Calculated properties

crystal; symmetry; system; method; remark; result
TiSi; Pnma; Cd migration by the vacancy mechanism, on Si's site, paired with a vacancy of Si, axes b < c < a; r2SCAN meta-GGA; -; "net atomic charge of Cd from Bader analysis, lowest-energy state -0.96 e; μ(Cd) in the lowest-energy state 0 μB; relaxation volume Ω_rel of the lowest-energy state 5.2 Å³; shortest Cd-Si distance in the lowest-energy state 2.52 angstrom; shortest Cd-Ti distance in the lowest-energy state 2.63 angstrom"
cubic Rh; Fm3̄m, No. 225; (111) cleavage through a layer of substitutional Cd on Rh sites, 4.0 Cd atoms/nm² (1 per 4 primitive in-plane cells), charge-neutral supercell, cleavage plane between atomic layers 2.19 Å apart, Cd in the crystal prior to cleavage; r2SCAN meta-GGA; r2SCAN probably overstates the clean faces' magnetism; "Bader charge on Cd 0.51 e; minimum Cd-Rh distance 2.687 angstrom; length increase ΔL perpendicular to the sheet 0.12 angstrom"
orthorhombic MoN; Pnma, No. 62; cadmium diffusing by the vacancy mechanism, replacing molybdenum, paired with a molybdenum vacancy, with b < c < a; r2SCAN meta-GGA; a structure wasn't relaxed in its final electronic state; "q_Bader(Cd) at the transition state 1.06 e; μ(Cd) at the transition state 0.02 μB; defect relaxation volume in the saddle-point configuration 4.4 Å³; d_min(Cd-N) at the TS 2.23 angstrom; d_min(Cd-Mo) at the TS 2.77 angstrom"
one Cd atom on a free-standing 1H-WS₂ sheet with an O impurity on one S site of the upper surface; -; as-landed position, atom supplied from below; r2SCAN+rVV10; -; "Bader charge on the Cd atom 0.08 e; m_Hirshfeld(Cd) 0.00 μB; net spin moment 0.0 μB; shortest Cd-S distance 3.45 angstrom"
hexagonal Ti₃SiC₂; P6₃/mmc, No. 194; one extra Cd atom, in a Si site, the original Si pushed off it; r2SCAN meta-GGA; -; "Bader charge on Cd -0.69 e; atomic magnetic moment of cadmium 0 μB; relaxation volume 17.1 Å³; minimum Cd-Ti distance 2.76 angstrom; minimum Cd-Si distance 2.96 angstrom"
MoSi2; I4/mmm; Cd on Mo's site; r2SCAN meta-GGA; -; "Bader charge on Cd 0.19 e; atomic magnetic moment of cadmium 0 μB; relaxation volume 9.2 Å³; minimum Cd-Si distance 2.72 angstrom; minimum Cd-Mo distance 3.20 angstrom"
hexagonal TaSi₂; P6₂22, No. 180; cadmium diffusing by the vacancy mechanism, substituting for Si, as a complex with a vacant Si site; r2SCAN meta-GGA; -; "net atomic charge of Cd from Bader analysis, lowest-energy state -0.11 e; μ(Cd) in the lowest-energy state 0 μB; relaxation volume Ω_rel of the lowest-energy state 7.3 Å³; shortest Cd-Si distance in the lowest-energy state 2.57 angstrom; shortest Cd-Ta distance in the lowest-energy state 2.74 angstrom"
hexagonal MoP; P6̄m2, No. 187; Cdᵢ diffusion; r2SCAN meta-GGA; -; "net atomic charge of Cd from Bader analysis, lowest-energy state -0.06 e; μ(Cd) in the lowest-energy state 0 μB; relaxation volume Ω_rel of the lowest-energy state 25.4 Å³; shortest Cd-P distance in the lowest-energy state 2.47 angstrom; shortest Cd-Mo distance in the lowest-energy state 2.58 angstrom"